Simulation summary

formula, case, method, remark, common logarithm of the desorption rate coefficient k_des in s⁻¹ at 200 °C, common logarithm of the desorption rate coefficient k_des in s⁻¹ at 300 °C, common logarithm of the desorption rate coefficient k_des in s⁻¹ at 400 °C
adsorbed HF on Al-terminated Ni2Al3(10-11), -, detailed balance with unit sticking on r²SCAN+rVV10//rev-vdW-DF2, the same calculation in rev-vdW-DF2 missed its lab check on binding energies, 9.8, 10.6, 11.1
AlH2(CH3O)/D0_23-ZrAl3(110) (Al-terminated), -, detailed balance with unit sticking on optB88-vdW//rev-vdW-DF2, the same calculation in rev-vdW-DF2 missed its lab check on binding energies, -8.0, -3.6, -0.5
Al(CH3CH(CH2)CH3)2(acac) adsorbed on Al-terminated NiAl(100), acac: acetylacetonate, detailed balance with unit sticking on RPBE//rev-vdW-DF2, the same calculation in rev-vdW-DF2 missed its lab check on binding energies, 10.3, 12.2, 13.5
CH3CH2CH3 adsorbed on the Pt(111) surface, -, detailed balance with unit sticking on optB88-vdW//rev-vdW-DF2, the same calculation in rev-vdW-DF2 missed its lab check on binding energies, 10.1, 10.9, 11.5